Computed values

Q: What does r²SCAN+rVV10 shifted to the HSE06 gap give for C11H16BrN [No. 4]?
A: The long-wavelength index of refraction is 1.69, the high-frequency dielectric constant is 2.87, the n(589 nm) is 1.72, the long-wavelength birefringence is 0.092, the birefringence at 589 nm is 0.102 and the constringence is 33.

Task: estimate the r2SCAN meta-GGA result for La2MgPt6B [No. 166].
Answer: imaginary dielectric function ε2 (interband only) at 0.5 eV 25, imaginary dielectric function ε2 (interband only) at 0.75 eV 36, imaginary dielectric function ε2 (interband only) at 1 eV 30, imaginary dielectric function ε2 (interband only) at 1.25 eV 23, imaginary dielectric function ε2 (interband only) at 1.5 eV 21 and imaginary dielectric function ε2 (interband only) at 2 eV 21